Computed values

We ran rev-vdW-DF2//r2SCAN+rVV10 on the reaction Zr* + 4 F* + 3 HNMe2(g) → ZrF(NMe2)3(g) + 3 HF(g) at the added Zr atom (originally bonded to 6 F) on β-ZrF4(100) with one added ZrF4 unit (1.54 nm² cell) (remark: r2SCAN+rVV10 missed its lab check on which materials etch) and found that its overall reaction energy per atom removed is 4.74 eV. We ran HSE06 hybrid DFT on interstitial O near the interface of amorphous La2O3 on amorphous SiO2 (3.2 Å into the amorphous La2O3 from interface 1, bonded to 4 La + 1 O at charge +2, bonded to 4 La at charge -2) (remark: one site in one model; the defect moves or rebonds away from this site) and found that its net spin moment (charge state +2) is 0.00 μB, its length of the O atom's shortest bond, to O (charge state +2) is 1.464 Å and its intrinsic atomic orbital (IAO) charge of the O atom (charge state +2) is -0.45 e. When a C atom (bonded to 3 H and N; C-N 1.45 Å; one of 7 alike) of intact adsorbed Zr(NMe2)4 on bare m-ZrO2(-111) surface (coverage 0.75 per nm²) is calculated with r2SCAN on r2SCAN+rVV10 geometries (remark: at best metastable, as a reacted form is lower), the Bader charge of C (ground state) is 0.37 e, the Bader charge of C (with the core hole, counting its charge) is -0.76 e, the adsorbate's gain of Bader electrons with the core hole (which overstates the charge transfer) is 0.17 and the range of the initial-state C 1s shifts over the like atoms (highest less lowest) is 0.19 eV. We ran HSE06 ΔSCF on r2SCAN geometries on Cl on O's site next to Li on Ga's site in β-Ga2O3 (C2/m) (charge -1, on the Ga site with 4 O at 1.84 to 1.87 Å and the O site with 3 Ga at 1.84 to 1.94 Å, atom: O with 2 Ga at 1.78 to 1.83 Å and 1 Li at 1.81 Å, 1.8 Å from the defect) (remark: such values missed their lab check) and found that its core-level O 1s binding-energy shift (relative to the same site in the perfect crystal) is -1.72 eV and its core-level O 1s binding-energy shift (relative to the mean over O's sites in the perfect crystal) is -1.59 eV. When the reaction Na-O + HF → Na-F + H-O of one molecule with one Na-O bond in amorphous Na2Si2O5 (at one 2.39 Å bond picked as typical, with the attacked Na bonded to 4 O, and the leaving O to 1 Si and 5 Na at angles of 80°, 81°, 105°, 117° and 155° to the bond, before the molecule comes) is calculated with r2SCAN+rVV10 (remark: a learned potential made the glass), the Bader charge of the attacked Na is 0.89 e and the Bader charge of the leaving O is -1.62 e. We ran HSE06 (partly with r2SCAN force constants) + T-matrix and Boltzmann transport on lanthanum incorporated on the beryllium sublattice (LaBe) in wurtzite BeO (charge +1, no free-carrier scattering, averaged over directions) (remark: the same calculation in r2SCAN missed its lab check on dopants that give free carriers; the defect's scattering is probably a little low) and found that its threshold defect concentration (lowering the lattice thermal conductivity at 300 K by 10%) is 2.7e+18 cm⁻³ and its threshold defect concentration (lowering the lattice thermal conductivity at 300 K by 50%) is 4e+19 cm⁻³. We ran r2SCAN ΔSCF on HSE06 geometries on an N atom (bonded to 1 N at 1.64 Å, 2 Si at 1.78 to 1.82 Å and 1 Ga at 2.06 Å; 2.7 Å from the defect's centre; 1.3 Å into the amorphous Si3N4 from the interface at the Ga face (0001) of GaN) at an N dangling bond (backed by two Si and one Ga) (charge +1; 1.3 Å into the amorphous Si3N4 from the interface at the Ga face (0001) of GaN) in a stack of Si3N4 on the polar planes of GaN (remark: atoms' shifts narrowly missed their lab check; one small model of the interface; includes a wider rearrangement of the stack; includes this model's interface dipole) and found that its core-level N 1s binding-energy shift (relative to the mean line inside the GaN without the defect) is 1.99 eV. When an O atom (bonded to 4 In; 2.97 Å from the defect) at interstitial H (charge -1; as a hydroxyl; nearest metals In at 2.6 Å, In at 2.7 Å, In at 2.7 Å, In at 3.0 Å and In at 3.1 Å) in non-crystalline In-Zn oxide of metal composition In:Zn = 5:1 is calculated with HSE06 on r2SCAN geometries (remark: such values missed their lab check; a learned potential made the glass; it may ionize in a larger cell; metals trap two of the electrons, and in HSE06 such forms are almost never as stable as charge +1; includes a lasting rearrangement of the glass), the quadrupole coupling C_Q of ¹⁷O is -2.10 MHz.